amorphous 3:1:1 indium-gallium-zinc oxide, O atom (bonded to 4 In; 3.80 Å from the defect) at interstitial H (charge -1; as a hydroxyl; nearest metals In at 2.4 Å, In at 2.5 Å, In at 2.9 Å, Ga at 2.9 Å and Ga at 3.3 Å) by HSE06 on r²SCAN geometries (remark: such values missed their lab check; a learned potential made the glass; metals trap two of the electrons, and in HSE06 such forms are almost never as stable as charge +1) → C_Q(¹⁷O) -2.27 MHz
am-Ga2O3, Ga atom (bonded to 4 O; 3.45 Å from the defect) at an O vacancy holding one H (charge -1; as H on metal; the missing O was bonded to 3 Ga; nearest metals Ga at 1.1 Å, Ga at 1.6 Å, Ga at 2.5 Å, Ga at 3.1 Å and Ga at 3.4 Å) by r2SCAN meta-GGA (remark: such values missed their lab check; a learned potential made the glass; metals trap two of the electrons, and in HSE06 such forms are almost never as stable as charge +1) → C_Q(⁷¹Ga) 26.4 MHz, ηQ 0.84
H loss from cyclo[C(CCH2)CHCH(O)CHCH]* to the surface, giving cyclo[C(CCH)CHCH(O)CHCH]* + H*, on Ru(10-11) by rev-vdW-DF2 (remark: this method missed its lab check) → reaction barrier measured from the adsorbed reactant 0.40 eV
diamond cubic Si (Fd-3m), Ga on Si's site next to interstitial C, in its lowest form at each charge by r2SCAN meta-GGA → lowest eigenvalue of the elastic dipole tensor in charge state 0 (positive for lattice expansion) -4.1 eV, intermediate principal elastic dipole component, charge 0 (sign convention: positive = expansive) 8.5 eV, maximum eigenvalue of the elastic dipole tensor Pij for q = 0 (positive = expansive) 15.3 eV
α-alumina, Mo_Al, lowest-energy configuration for each charge state by DD-r²SCAN (remark: not checked against measurements) → relaxation volume in charge state 0 9.3 Å^3
silicon-rich hydrogenated amorphous silicon nitride (SiN:H) with 13% H (modelled as Si52N56H16), reaction Si-Si + H2O → Si-OH + H-Si of one molecule with one Si-Si bond, at one 2.58 Å bond picked as typical, with the attacked Si bonded to 3 N and 1 Si, and the leaving Si to 3 N and 1 Si at angles of 100°, 117° and 123° to the bond by rev-vdW-DF2 on r²SCAN+rVV10 geometries (remark: the same calculation in r2SCAN+rVV10 missed its lab check on reaction energies; the glass is a bond-switching model; other bonds change too) → energy of reaction from the separated gas molecule and glass, negative when energetically favored 0.33 eV
hydroxylated bixbyite Y2O3(111) substrate with 3.1 × 10¹⁴ bridging OH groups/cm², C atom (in C2H5S; bonded to 3 H and C) of the adsorbed product of the step OH* + EtSH → SEt* + H2O, coverage 0.52 × 10¹⁴ cm⁻² by r²SCAN ΔSCF on r²SCAN+rVV10 geometries (remark: not checked against measurements; the product may have lower forms) → C 1s binding energy shift relative to C bonded to 3 H and C in gas-phase ethanethiol -1.50 eV, initial-state part of the C 1s shift (relative to C bonded to 3 H and C in gaseous EtSH) -0.43 eV, final-state (screening) part of the C 1s shift (relative to C bonded to 3 H and C in gaseous EtSH) -1.07 eV
wurtzite gallium nitride (P6_3mc, No. 186), C_N by HSE06 hybrid DFT → shortest C–Ga bond length, q = +1 1.99 Å, displacement of C from the lattice site in charge state +1 0.06 Å, shortest C–Ga bond length, q = 0 1.96 Å, displacement of C from the lattice site in charge state 0 0.05 Å, shortest C–Ga bond length, q = -1 1.92 Å, displacement of C from the lattice site in charge state -1 0.00 Å
dicobalt hexacarbonyl tert-butylacetylene adsorbed on a free monolayer of h-BN, molecular adsorption, coverage 0.74 nm⁻² by HSE06-D3//r²SCAN+rVV10 (remark: not checked against measurements) → adsorption energy, defined as E(adsorbate/surface) − E(surface) − E(free adsorbate) -0.80 eV
single gas-phase pair of neutral Cd and Xe atoms, ΔE = E_pair − ΣE_atom, lowest electronic state identified by scalar-relativistic r²SCAN (remark: not checked against measurements) → interaction energy at a separation of 0.35 Å 9455.2 eV, interaction energy at a separation of 0.4 Å 6597.5 eV, interaction energy at a separation of 0.45 Å 4786.4 eV, interaction energy at a separation of 0.5 Å 3549.3 eV, interaction energy at a separation of 0.6 Å 2009.0 eV, interaction energy at a separation of 0.7 Å 1177.0 eV
Hf(NMe2)4 adsorbed on bare RuO2(110), molecular adsorption, coverage 0.85 nm⁻² by r²SCAN+rVV10 (remark: partly dissociated, with a bond stretched by over 18%; the slab's magnetism is unchecked; the slab's magnetism is probably much exaggerated; at best metastable, as a reacted form is lower in r2SCAN+rVV10) → surface distortion energy 1.60 eV, distortion energy of the adsorbate, E_dist,ads 5.13 eV, interaction energy of the deformed adsorbate and surface -11.50 eV, nonlocal dispersion contribution to the adsorption energy -1.38 eV
Ba1 Cd1 Ge1 (P6_3/mmc, No. 194), r²SCAN geometry by HSE06 hybrid DFT (remark: its Fermi surface is small, so slight doping could change this greatly) → G/A (ballistic) across (0001) 0.0112 ×10¹⁵ S/m², G/A (ballistic) across (10-10) 0.0212 ×10¹⁵ S/m², G/A (ballistic) across (11-20) 0.0213 ×10¹⁵ S/m², G/A (ballistic) across (10-11) 0.0201 ×10¹⁵ S/m²
4H-silicon carbide (P6_3mc, No. 186), Ni_Si, 4H polytype, charge 0, spin 1, on the hexagonal site of Si, about Cs symmetry, nucleus: Si with 4 C at 1.88 to 1.89 Å, 3.1 Å from the atom with the most spin, mean of 2 alike by r²SCAN on HSE06 geometries → Voronoi spin population of the atom 0.013 electrons
gas-phase reaction Zr(vinyl)(NMe2)3 → ZrH(NMe2)3 + C2H2 by PBE0-D3(BJ) (remark: not checked against measurements; the saddle lies below the separated products) → single-step enthalpy barrier at 298 K 191.7 kJ mol⁻¹, STS − S_reactants at 298 K and 1 bar, single step -9 J/(mol K)
one Cr atom on free-standing monolayer 1T-HfSe2 with one Se vacancy in the upper face, where it lands from below by r²SCAN+rVV10 (remark: the spin state depends on the k-mesh) → Hirshfeld moment on Cr 3.91 μB, total magnetic moment 2 μB
lithium tantalate (LiTaO3) (R3c, No. 161), LiNbO3-type, uniaxial compression along [0001], other stress components relaxed by r2SCAN meta-GGA → deformation energy (12% compressive strain) 118.0 meV per atom
wurtzite AlN with Ca on 2.08% of the cation sites and O on 2.08% of the anion sites, stress-free, one quasi-random Al47CaN47O cell, single domain by HSE06 hybrid DFT (remark: not checked against measurements) → second-order elastic constant C11 392 GPa, second-order elastic constant C12 141 GPa, second-order elastic constant C13 111 GPa, second-order elastic constant C33 363 GPa, second-order elastic constant C44 118 GPa
amorphous indium zinc oxide (2:1 In:Zn) with one O replaced by N, EF at CBM, vs. ½N2 and ½O2, original O-site coordination: 1 Zn (2.09 Å) + 3 In (2.15, 2.17, 2.21 Å) by HSE06 hybrid DFT (remark: a learned potential made the glass; not checked against measurements, and a related check on crystals missed; a single hole may be bound too weakly; one site in one model) → defect formation energy, q = 0 4.67 eV
adsorbate-free Al(111), Cl atom (in Cl3Hf; bonded to Hf; one of 3 alike) of the adsorbed product of the step HfCl4 → HfCl3* + Cl*, coverage 0.91 × 10¹⁴ cm⁻² by PBEsol ΔSCF on r²SCAN+rVV10 geometries (remark: its lab check passed, but had no case like this; the product may have lower forms) → binding energy Eb of the chlorine 2p3/2 level with respect to the Fermi energy after calibration to one experimental line 198.85 eV
clean tungsten (110) surface, reaction [C5H4N]* + Mo(CO)6 → [C5H4N]Mo(CO)5* + CO at a full inhibitor layer of pyridine (bound by pyridine → C5H4N* + ½ H2; 4.7 per nm²), less one molecule per cell,, lateral cell area: 1.48 nm² by r²SCAN+rVV10 (remark: not checked against measurements; other bonds change too) → ΔE_rxn (separated reactants → separated products) -1.41 eV
hydroxylated monoclinic HfO2(-111) surface (2.3 terminal OH/nm², 2.3 bridging OH/nm²), C atom (bonded to H and 2 C; one of 3 alike) of intact adsorbed MgCp2, coverage 0.76 × 10¹⁴ cm⁻² by HSE06 ΔSCF on r²SCAN+rVV10 geometries (remark: not checked against measurements; partly dissociated, with a bond stretched by over 18%) → C 1s core-level shift (CLS) referenced to the C atom with H, 2 C and Mg neighbors in an isolated MgCp2 molecule -1.70 eV
CH2 on Se's site in free-standing monolayer 2H-WSe2 by r²SCAN+rVV10 (remark: not checked against measurements) → formation energy when neutral (from graphite, H2 gas and solid Se) 1.74 eV
CH3C(O)CHC(CH2)O* + O* → CH2C(O)CHC(CH2)O* + OH* on Rh(111) by harmonic transition-state theory on RPBE//rev-vdW-DF2 (remark: the barrier may be too low, as DFT didn't follow the whole path) → 200 °C forward rate constant per site at unit coverages, log10(k/s⁻¹) 2.4, 300 °C forward rate constant per site at unit coverages, log10(k/s⁻¹) 4.0, 400 °C forward rate constant per site at unit coverages, log10(k/s⁻¹) 5.2, base-10 logarithm of the per-site reverse rate constant in s⁻¹ at 300 °C and unit coverages 6.2
clean NiSi(010) (Pnma setting, b the shortest axis), surface Ni atom (bonded to 4 Si, and to I of the adsorbate; 0.1 Å above the adsorbate-free surface's top heavy atom) beside reacted SiH2I2 (split into SiH2 (on Ni and Si), I (on Ni) and I (on Si)), coverage 0.89 × 10¹⁴ cm⁻² by r²SCAN ΔSCF on r²SCAN+rVV10 geometries (remark: its lab check passed, but had no case like this; the thin slab distorts; the surface is metastable, as it has a lower form; other products may be lower) → binding energy offset of the nickel 2p3/2 photoemission peak from the substrate's own peak -0.83 eV, Ni 2p3/2 CLS in the initial-state approximation, relative to the substrate peak -0.80 eV, ΔBE_final(Ni 2p3/2) vs. substrate peak -0.03 eV